According to PBEsol ΔSCF on r2SCAN+rVV10 geometries, an O atom (bonded to Mo, and to Hf of the surface) of intact adsorbed MoO2Cl2 on hydroxylated monoclinic HfO₂(-111) slab carrying 2.3 terminal OH groups, 2.3 bridging OH groups and 2.3 H₂O molecules per square nanometer of surface (at a coverage of 0.76/nm²) (remark: not checked against measurements; a bond of the surface opens) has a chemical shift ΔEb of the oxygen 1s binding energy relative to oxygen bonded to molybdenum in MoO₂Cl₂ vapour of -2.69 eV.
At the ωB97X-D3(BJ) level, the protolytic elimination of CH₄ from SiHI₂CH₃ + HI to form SiHI₃ in the gas phase shows a Δ‡S at 298 K and 1 bar (singlet PES, referenced to separated reactants) of -149.2 J/(mol K) and a ZPE contribution to ΔH‡ relative to the separated reactants on the singlet surface of 5.5 kJ/mol.
At the r2SCAN ΔSCF on r2SCAN+rVV10 geometries level, a Si atom (in SiH3; bonded to 3 H, and to N of the surface) of reacted Si2H6 (split into SiH2 (on N and Si), H (on Si) and SiH3 (on N and Si)) on clean β-Si₃N₄(0001) surface (at a coverage of 0.67/nm²) (remark: not checked against measurements; the surface is metastable, as it has a lower form; other products may be lower) shows a Si 2p3/2 binding energy shift relative to Si bonded to 3 H and Si in gas-phase Si₂H₆ of 0.83 eV, a ΔBE_initial-state(Si 2p3/2) vs. Si bonded to 3 H and Si in Si₂H₆(g) of 2.32 eV and a relaxation contribution to the Si 2p3/2 chemical shift, referenced to silicon bonded to 3 H and one Si in the free Si₂H₆ molecule of -1.49 eV.
According to GGA-PBEsol, Si at the coincidence interface of Rh(111) with O-terminated α-quartz SiO2(0001) (one solute atom per 0.81 nm², matched at 13:4 surface cells, rotated by 13.9°, SiO2 strained by -1.5% and -1.5%) (remark: the same calculation in r2SCAN missed its lab check; an idealized interface, with no sites tried inside the SiO2; may depend strongly on the coverage; the fracture surfaces are metastable; the bare oxygen-rich face may have a lower form) has a Rice-Wang change in work of separation per solute atom, solute on the Rh fracture surface (negative if embrittling) of 1.36 eV.